Simulation summary

## OH-terminated α-cristobalite SiO2(101) bearing 4.9 single Si–OH groups per square nanometer, Hf atom (in C8H19HfN2; bonded to 2 N and C, and to 2 O of the surface) of the adsorbed product of the step O-Hf(NEt2)3* → O-Hf(NEt2)(NEtCHMe)* + HNEt2 (earlier: Hf(NEt2)4 binds at O-H and loses NEt2 as HNEt2), surface coverage 0.61 nm⁻²
HSE06 ΔSCF on r2SCAN+rVV10 geometries results
remark: its lab check passed, but had no case like this; its calibration, in a metal, may not carry over; the product may have lower forms; less sure for a transition metal in a compound
binding energy Eb of the hafnium 4f7/2 level with respect to the vacuum level of the surface without adsorbates (calibrated to one measured line): 20.70 eV

## a-Si3N4 with 4.3 NH2/nm² and 4.3 NH/nm², C atom (bonded to H, 2 C and Zr; one of 5 alike) of intact adsorbed ZrCp(NMe2)3, surface coverage 0.86 nm⁻²
HSE06 ΔSCF on r2SCAN+rVV10 geometries results
remark: not checked against measurements; one small patch, and a learned potential made the glass; the surface is metastable, as it has a lower form; partly dissociated, with a bond stretched by over 18%; a bond of the surface opens
core-level C 1s binding-energy shift (relative to C bonded to H, 2 C and Zr in gaseous ZrCp(NMe2)3): -0.32 eV

## adlayer of MoCp on Si-terminated Mo3Si(110), lateral cell area: 2.03 nm²
optB88-vdW//rev-vdW-DF2 results
remark: not checked against measurements
mean energy of formation per adsorbate from Mo(s), CH4(g) and H2(g) at 3.9 per nm²: 4.92 eV

## fluorine–argon neutral-atom pair in isolation, interaction energy as a fraction of the bare internuclear repulsion, lowest state identified
scalar-relativistic r2SCAN results
remark: not checked against measurements
screening function Φ(R = 0.1 Å): 0.511
screening function Φ(R = 0.125 Å): 0.448
screening function Φ(R = 0.15 Å): 0.397
screening function Φ(R = 0.2 Å): 0.312
screening function Φ(R = 0.25 Å): 0.246
screening function Φ(R = 0.3 Å): 0.196

## H-passivated Si0.5Ge0.5(100)-2×1 (one H on every dimer atom) after an uptake of 1.6 HF/nm², recoil ejection of F from the surface, single trajectory, F bonded to 1 surface Si atom and 0.23 Å lower than the highest atom, given 7.8 eV of kinetic energy along the outward normal, 1.22 nm² supercell, T = 0 K
r2SCAN molecular dynamics results
fluorine height increase Δh at 6.25 fs: 0.54 Å
fluorine height increase Δh at 13.4 fs: 1.07 Å
fluorine height increase Δh at 20.38 fs: 1.50 Å
fluorine height increase Δh at 30.88 fs: 2.04 Å
fluorine height increase Δh at 42.88 fs: 2.53 Å
fluorine height increase Δh at 56.38 fs: 3.00 Å

## reduced-density amorphous InGaZnO4 (ρ = 5.24 g cm⁻³), In atom (bonded to 5 O at 2.05 to 2.22 Å), quenched structure 6, no defects
r2SCAN with semicore states results
remark: such values missed their lab check, which had only other elements; a learned potential made the glass
¹¹⁵In nuclear quadrupole coupling constant (C_Q): 177 MHz

## gas-phase dissociative electron attachment e⁻ + SiMe2(iBu) → SiMe2⁻ + iBu
CCSD(T)//ωB97X-D3(BJ) results
remark: not checked against measurements
0 K thermochemical threshold energy: 2.11 eV

## iron–lead neutral-atom pair in isolation, lowest-lying state found, unrestricted orbitals
scalar-relativistic r2SCAN results
N↑ − N↓ at 0.35 Å separation: 2
N↑ − N↓ at 0.4 Å separation: 2
N↑ − N↓ at 0.45 Å separation: 0.00
N↑ − N↓ at 0.5 Å separation: 0.00
N↑ − N↓ at 0.6 Å separation: 0.00
N↑ − N↓ at 0.7 Å separation: 0.00

## Y on the Zr sublattice paired with a missing O atom at the 180° ferroelectric domain wall on (010) in polar orthorhombic (Pca2₁) ZrO2, wall: locally Pbca with tetragonal pattern reversed and polar layers in register, charge: +1, defect positions: (0, 0, 0) and (0.25, -0.25, -0.25) in nonpolar parent cell, site: O (CN 3), wall area per complex: 54 Å², wall motion: O crosses cation plane
PBEsol on r2SCAN+rVV10 geometries results
remark: not checked against measurements; the defect partly reverses its neighbours; the defect changes its form as the wall passes; a layer can be half reversed, so the wall's places are only nominal; a lower path may be missing; uncorrected for its images' field, which can attract the wall
ΔE‡ of the domain-wall step through the defect, easier direction: 0.911 eV
harder-direction activation barrier for a domain-wall step across the defect: 1.157 eV
overall barrier to wall passage through the defect, lower-barrier direction: 1.206 eV
highest overall energy barrier for domain-wall motion past the defect in the harder direction: 1.343 eV

## F-terminated Si(100)-(2×1), one F per dimer atom, etch step F2(g) → F (on a further Si) + F (on its neighbour Ge and a further Si), with the surface's Ge-Si parted (the first reaction of F2 near the Si-Ge back bond of (*Ge)2SiF2; once the site has reacted with 1 F2; Ge in place of two of the site's Si neighbours), A = 1.18 nm² per surface cell
transition-state theory on r2SCAN+rVV10 results
remark: this method missed its lab check on barriers; another bond may react more easily; the saddle may be that of another motion
log10 of the pseudo-first-order rate constant in s⁻¹ per free site, from the gas at 1 Torr and 250 °C: 4.4
log10 of the pseudo-first-order rate constant in s⁻¹ per free site, from the gas at 1 Torr and 600 °C: 4.2

## beta-carborundum, iridium atom occupying a carbon lattice site, charge state +1, free-carrier scattering neglected
HSE06 (partly with r2SCAN force constants) + T-matrix and Boltzmann transport results
remark: the same calculation in r2SCAN missed its lab check on dopants that give free carriers; the defect's scattering is probably a little low; from a small supercell, whose images affect the defect strongly
critical defect concentration for a 10% drop in κL at 300 K: 2.7e+18 per cm³
critical defect concentration for a 50% drop in κL at 300 K: 3.8e+19 per cm³

## bare tungsten(110), reaction [S]* + SiH2I2 → I* + [S]SiH2I* at a full inhibitor layer of butanethiol (bound by BuSH → C4H9* + S* + ½ H2; 2.7 per nm²), 1.48 nm² surface unit cell, gas-phase pressure of 10 Pa
transition-state theory on optB88-vdW//r2SCAN+rVV10 results
remark: not checked against measurements; with estimated vibrations
lg(k/s⁻¹) for the reaction starting from the adsorbed state, 400 °C: 8.4

## gaseous RhCp(C2H4), name: (cyclopentadienyl)(ethylene)rhodium
ωB97M-V without VV10//ωB97X-D3(BJ) results
dipole moment: 0.91 D

## bond scission of adsorbed CH2C(C)O that gives CHC(C)O* and H* on molybdenum (111)
RPBE//rev-vdW-DF2 results
remark: not checked against measurements
ΔE_rxn (species adsorbed separately): 0.03 eV

## gas-phase dissociative electron attachment e⁻ + SbH2Ph → SbHPh + H⁻
ωB97M-V//ωB97X-D3(BJ) results
remark: not checked against measurements
0 K thermochemical threshold energy: 1.94 eV

## hydroxyl-terminated monoclinic HfO2(-111) with 2.3 terminal and 2.3 bridged OH per nm² plus 2.3 coadsorbed H2O per nm², band of the O-H stretch of OH bonded to Hf (3 modes per cell), A_cell = 1.3 nm²
PBEsol results
average interatomic distance in the bonds that stretch: 0.973 Å

## TiNI2 on N/Ti-terminated TiN(100)
RPBE//rev-vdW-DF2 results
remark: the same calculation in rev-vdW-DF2 missed its lab check
ΔEf [Ti(s), HI(g), NH3(g), H2(g) reference]: -3.38 eV

## amorphous In-Ga-Zn oxide (In:Ga:Zn = 2:1:1), O atom (of a hydroxyl; neighbours In at 2.17 Å (which has 6 O), In at 2.25 Å (6 O), In at 2.29 Å (6 O); H at 0.967 Å; 0.97 Å from the defect) at interstitial H (charge +1; as a hydroxyl; nearest metals In at 2.7 Å, In at 2.7 Å, In at 2.8 Å, In at 3.2 Å and Ga at 3.4 Å), 1 eV broadening, energy scale calibrated to ZnO's measured peak
r2SCAN with half a core hole results
remark: not checked against measurements; a learned potential made the glass
X-ray absorption cross-section σ at O K-edge peak 1 of 2: 1.21 Mb
oxygen K-edge photoabsorption cross section at peak 2 of 2: 1.12 Mb

## post-reaction complex of the gas-phase protolysis Ir(CH2CHCH2)(CO)3 + CH3OH → Ir(CH3O)(CO)3 + CH3CHCH2, S = 0
ωB97X-D3(BJ) results
S_rel (298 K, 1 bar, separated reactants as zero): -165.0 J/(mol K)
net Hirshfeld charge on the first reactant moiety: 0.24 e

## hydroxylated α-Al2O3(0001), with 15.3 bridging OH per nm², Cl atom (bonded to Si; one of 4 alike) of intact adsorbed Si2Cl6, coverage 0.73 per nm²
HSE06 ΔSCF on r2SCAN+rVV10 geometries results
remark: its lab check passed, but had no case like this; partly dissociated, with a bond stretched by over 18%; a bond of the surface opens
binding energy Eb of the chlorine 2p3/2 level with respect to the vacuum level of the surface without adsorbates (calibrated to one measured line): 203.63 eV

## ordered GeSe0.75S0.25 (No. 2), boron atom occupying a selenium lattice site, atomically ordered alloy, substitution at the 2i Wyckoff site, 3 neighbouring Ge atoms, average site–Ge distance 2.56 Å
r2SCAN+rVV10 results
remark: this charge state isn't settled
net atomic charge of B from Bader analysis, defect charge state +3: 0.03 e
net atomic charge of B from Bader analysis, defect charge state +1: -0.20 e
net atomic charge of B from Bader analysis, defect charge state -1: -0.58 e
net atomic charge of B from Bader analysis, defect charge state -3: -0.74 e

## B-ditantalum pentoxide, scandium atom occupying a tantalum lattice site, under the most favourable growth conditions for the dopant, Δμ_Sc = -8.43 eV and Δμ_Ta = -8.07 eV relative to the elemental phases
r2SCAN with HSE06 band edges results
remark: not checked against measurements
defect formation energy of the 0 charge state for EF at the valence band edge: 4.04 eV
defect formation energy of the -1 charge state for EF at the valence band edge: 4.96 eV
defect formation energy of the -2 charge state for EF at the valence band edge: 6.11 eV
E_form (EF at midgap): 1.37 eV

## the gas-phase dissociation TiCpMe2⁻ → TiCpMe⁻ + CH3
ωB97M-V//ωB97X-D3(BJ) results
remark: not checked against measurements; a ground state's spin is unsure
energy of dissociation at 0 K: 2.98 eV

## O(2×2)/Ru(0001) surface with hcp-site O at 1/4 ML coverage, Si atom (in C2H6ClSi; bonded to 2 C and Cl, and to O of the surface) of reacted SiMe2Cl2 (split into C2H6ClSi (on O and Ru) and Cl (on Ru)), surface coverage 0.99 nm⁻²
PBEsol ΔSCF on r2SCAN+rVV10 geometries results
remark: its lab check passed, but had no case like this; other products may be lower
Si 2p3/2 binding energy (referenced to the Fermi level, calibrated to one measured line): 101.24 eV

## single layer of WS2, recoil ejection of S from the surface, S knocked outward at 0° to the surface normal, no atom higher, 3 S-W bonds to the substrate, 1.39 nm² supercell at 0 K
r2SCAN results
remark: not checked against measurements
single-point removal energy of neutral S with no geometry optimization: 6.27 eV

## the gas-phase dissociative ionization e⁻ + PO2I → PO2⁺ + I + 2 e⁻
r2SCAN-D4//ωB97X-D3(BJ) results
remark: not checked against measurements
0 K thermochemical threshold energy: 13.06 eV

## wurtzite GaN (P63mc), H on N's site, neutral, H relaxed off the site, like an interstitial beside a vacancy, 1e20 defects/cm³, 300 K, relaxation-time approximation
PBEsol (partly with r2SCAN force constants) + T-matrix and Boltzmann transport results
remark: the same calculation in r2SCAN missed its lab check; from a small supercell, whose images affect the defect strongly
phonon frequency at 50% cumulative lattice thermal conductivity: 2.1 THz
MFP below which phonons contribute 50% of the lattice thermal conductivity: 170 nm

## charge-compensated Nd-doped tetragonal HfO2 (P42/nmc) with Nd on 6.25% of cation sites and vacancies on 1.56% of O sites, in-plane cell vectors of the polar phase's (111) plane scaled by +2% biaxial strain, own orientation of lowest energy, one special quasi-random Hf30Nd2O63 cell
r2SCAN+rVV10 results
remark: the tetragonal cell is distorted, and is tetragonal only on average
average AIM (Bader) charge of Nd: 2.22 e
average AIM (Bader) charge of Hf: 2.73 e
average AIM (Bader) charge of O: -1.37 e

## CoSi2 (Fm-3m), Cu on Si's site, rich limits set by the pure elements or spontaneous vacancies, ignoring other compounds
optB86b-vdW on r2SCAN geometries results
remark: not checked against measurements
defect formation energy of dissolved Cu, Co-rich chemical potentials, bulk Cu reference: 0.84 eV
defect formation energy of dissolved Cu, Si-rich chemical potentials, bulk Cu reference: 1.51 eV

## the gas-phase dissociative ionization e⁻ + Zr(OMe)4(OH2) → Zr(OMe)3(OH2)⁺ + OCH3 + 2 e⁻
r2SCAN-D4//ωB97X-D3(BJ) results
remark: not checked against measurements
0 K thermochemical threshold energy: 9.21 eV

## Rh self-diffusion along the coincidence interface of Rh(111) with TiN(001), 16:11 supercell match, relative rotation 4.3°, with the strain (2.4% and -0.8%) applied to TiN
PBEsol results
remark: the same calculation in r2SCAN missed its lab check; an idealized interface
energy required to form a Rh vacancy: 1.17 eV
self-interstitial formation energy E_f^SIA of Rh: 3.99 eV

## bare copper(111), reaction Hf(OtBu)4 → Hf(OtBu)3* + OtBu* (Hf(OtBu)4 = tetrakis(tert-butoxo)hafnium) at a full inhibitor layer of butanethiol (bound by BuSH → C4H9S* + ½ H2; 6.1 per nm²), less one molecule per cell,, slab cell with a surface area of 1.48 nm²
rev-vdW-DF2//r2SCAN+rVV10 results
remark: not checked against measurements; a surface atom is drawn up, over an unknown barrier; from a constrained structure, not a true saddle
TS energy relative to separated reactants: 3.88 eV
activation energy from the adsorbed state: 4.62 eV
ETS(inhibited) − ETS(uninhibited), each at its best site: 4.23 eV